First-principles data

- RuIn3 (P42/mnm), +2.4% uniaxial strain along [110]: HISS theoretical bandgap energy 0.52 eV
- NiCd5O6 (C2/m, monoclinic): GGA-PBEsol magnetic moment 0.17 Bohr magnetons per atom
- SnInNi (I4/mmm, tetragonal), fixed NiAuSn cell: vdW-DF3-opt1 mean density of states in a window of roughly ±0.2 eV centred on E_F 0.363 states/eV per atom
- Ag2Ba2AsSb (P-6m2, hexagonal): PET-MAD-S 1.6 (machine-learned potential) frequency of the lowest Γ-point optical mode (negative values denote imaginary frequencies) 61.68 cm^-1
- Ba4SSe3 (P4/mmm, tetragonal), fixed Sr4SSe3 cell: r²SCAN frequency of the lowest Γ-point optical mode (negative values denote imaginary frequencies) 30.44 cm^-1
- Zn4MgO5 (I-4m2, tetragonal): HSE CBM effective mass 0.27 m_0
- Zn2MgHgSeTe3 (Pm, monoclinic): MACE-MPA-0 (machine-learned potential) aggregate shear-wave velocity V_S 1.738 km s⁻¹, Debye characteristic temperature from elastic data 184.4 K
- Te (P3_121, trigonal), uniaxial [0001] strain of +1%: r²SCAN E_strained − E_unstrained 0.445 meV atom⁻¹, uniaxial stress (+ tensile, − compressive) 0.394 GPa